Computed values

formula & symmetry & system & method & remark & result \\
\hline
GeBiSbTe₄ & - & two-dimensional (2D) nanosheet, +1% biaxial strain in its plane & DFT (PBEsol) & doubtful: the gap is so narrow that the bands may be inverted & electron effective mass 0.09 m₀ \\
BaCo$_{2}$Li$_{9}$ & P6/mmm, no. 191 & - & DFT (PBEsol) & - & formation energy per atom 0.3 eV atom⁻¹ \\
CsNaPdI2Br4 & I-4m2 & at 1.5 GPa & WC & doubtful: the gap is so narrow that the bands may be crossed or inverted & calculated lowest direct bandgap 0.401 eV \\
Ta2NbCo9 & P4/mmm & - & DFT (PBE) & - & density of states N(E) averaged over approximately E$_{F}$ ± 0.4 eV 1.075 states/eV per atom \\